Computed values

[RPBE on rescaled r²SCAN geometries] intermetallic CuAl₂ (space group I4/mcm), diffusion of interstitial Br (remark: not checked against measurements; the small cell strains the interstitial, raising its energy; the small cell strains the saddle, raising its energy; the whole cell distorts at a saddle, so it may depend much on the cell's size; one hop wasn't confirmed by a DFT saddle, so a barrier may be higher): migration energy Em along [001] excluding zero-point energy = 0.97 eV, migration energy Em along [001] including r2SCAN ZPE = 0.96 eV
[rev-vdW-DF2] the reaction NH3* → NH2* + H* on Mo(321) precovered with 9.0 C per nm², 1.11 nm² cell (remark: not checked against measurements; the surface itself rearranges; the layer rearranges into a higher form than its reference, and a lower one may exist; the search may have missed a lower arrangement of the layer; may include a further rebuilding of the surface): reaction energy at infinite separation of the adsorbed species = -0.62 eV
[hybrid DFT (HSE06)] β-Si3N4 (space group P63/m), P on Si's site, charge 0, spin 1/2, about C1 symmetry, nucleus: Si with 4 N at 1.73 to 1.79 Å, 2.59 Å from the atom with the most spin (remark: this charge is never the stable one): spin-up minus spin-down electron count in the atom's Voronoi cell = 0.112 electrons, p-orbital spin population in the atom's PAW sphere = 0.019 electrons, d-orbital spin population in the atom's PAW sphere = 0.022 electrons
[DFT (r2SCAN)] non-crystalline In-Zn oxide of metal composition In:Zn = 1:1, O atom (bonded to 2 In and 2 Zn; 3.00 Å from the defect) at interstitial H (charge -1; as H on metal; nearest metals Zn at 1.7 Å, In at 1.9 Å, Zn at 2.5 Å, Zn at 3.2 Å and In at 3.3 Å) (remark: not checked against measurements; a learned potential made the glass; usually not the lowest form at this charge; without the cell's charged background, about 0.2 eV higher per unit of positive charge; with the core hole its sign may differ): initial-state chemical shift of the O 1s binding energy from its mean in the defect-free film = -0.06 eV, O 1s BE shift (initial state only, same atom, defective minus pristine) = 0.01 eV
[r²SCAN with HSE06 band edges + a hydrogenic model with r²SCAN's band mass] tetragonal rutile SnO₂, interstitial B (Bᵢ), growth conditions chosen to minimise the dopant's formation energy, B chemical potential -2.24 eV referenced to the element (remark: a lower state may be missing; not checked against measurements): defect formation energy at the valence band maximum (q = +2) = -3.37 eV, defect formation energy at the valence band maximum (q = +1) = -0.61 eV, defect formation energy at the valence band maximum (q = 0) = 2.21 eV
[r²SCAN + Landauer transport] Ni at the Σ7 (321)[-111] symmetric tilt grain boundary in bcc W, substituting for W, 1.06 solute atoms per nm² (remark: this method missed its lab check on pure metals' clean boundaries; may not be converged): added area-specific resistance vs. the undoped boundary = 0.13 fΩ m², area-specific resistance = 1.30 fΩ m², mean electron reflectivity = 52.0 %, specific Landauer conductance (per unit area) = 0.3989 ×10¹⁵ S/m²
[transition-state theory on HSE06-D3(BJ)//r²SCAN+rVV10] amorphous SiO₂ surface with an OH density of 4.1 nm⁻², MoOCl4 adsorbed on a full inhibitor layer of (dimethylamino)trimethylsilane (bound by SiMe3(NMe2) + H* → SiC3H9* + C2H7N; 2.8 per nm²), less one molecule per cell,, cell footprint 1.45 nm², gas pressure set to 10 Pa (remark: not checked against measurements; one patch of a glass that a learned potential made; the slab has a lower form; with estimated vibrations): log10 of the fractional coverage of physisorbed or chemisorbed intact molecules in equilibrium with the gas at 400 °C, not counting reactions = -7.9
[r²SCAN+rVV10] polar orthorhombic (Pca21) Hf₀.₅Zr₀.₅O₂ with Ti on 6.25% of the cation sites, Hf₁₅Zr₁₅Ti₂O₆₄ SQS (one configuration), (001) film, in-plane strain +3% biaxial, single domain, long axis labelled 1, polarization axis labelled 3 with its sense taken from the fluorite parent (remark: not checked against measurements): piezoelectric coefficient e33 = -2.72 C/m2, piezoelectric coefficient e31 = -4.65 C/m2, piezoelectric coefficient e32 = -2.54 C/m2, piezoelectric coefficient e15 = -0.97 C/m2, piezoelectric coefficient e24 = 0.33 C/m2
[PBEsol + transition-state theory with r²SCAN vibrations] palladium silicide Pd₂Si (space group P6̄2m), interstitial Si (Siᵢ) (remark: the same calculation in r2SCAN missed its lab check on diffusion in compounds; the barrier is too low for transition-state theory; the vibrations may not be converged with the k-points; the crystal distorts easily, so it may depend on the cell; may be far off, as the crystal is nearly unstable): log10(D_defect,c / cm² s⁻¹) at 300 °C = -3.6
[r²SCAN+rVV10] wurtzite-structure Ga₀.₇₅Sc₀.₂₅N with 6.25% anion-site occupancy by oxygen and 2.08% charge-compensating metal-site vacancies, stress-free, single Ga₃₅Sc₁₂N₄₅O₃ special quasirandom structure, collective polarization reversal through the hexagonal-BN-like intermediate (remark: this method missed its lab check; real films switch at far lower fields): forward intrinsic coercive field (maximum-slope estimate from the switching path) = 24.0 MV/cm, intrinsic coercive field from the maximum slope of the switching path, backward = 23.4 MV/cm
[rev-vdW-DF2 on r²SCAN+rVV10 geometries] Mo adatom on a free-standing 1H-WSe₂ monolayer containing a single top-layer Se vacancy (remark: not checked against measurements; the top is a crossing of two electronic states; from below, a trap on the path costs more to leave): permeation barrier through the sheet from the upper side, relative to the adsorption site where the atom lands = 3.65 eV, permeation barrier through the sheet from the lower side, relative to the adsorption site where the atom lands = 0.39 eV
[DFT (PBEsol)] a 4-atom Ag cluster on bare monoclinic HfO2(-111), lowest form found, unreacted with the surface (remark: the same calculation in r2SCAN+rVV10 missed its lab check): island binding energy per atom with respect to well-separated adatoms (> 0 if bound) = 1.11 eV, energy required to detach a single atom from the cluster onto the bare surface as an isolated adatom = 1.69 eV, energy per atom above the bulk-metal reference = 1.21 eV, E_bind per atom, free-atom reference (positive = stable) = 1.88 eV, ΔE of fission into supported clusters of size 2 and 2 = 0.66 eV